DFT results

We ran PBE+D3 on Cd5S4Se [R3m] (+1.6% biaxial strain in the (10-10) plane, other dimensions held) and found that its hole effective mass (harmonic mean over directions) is 0.317 m₀.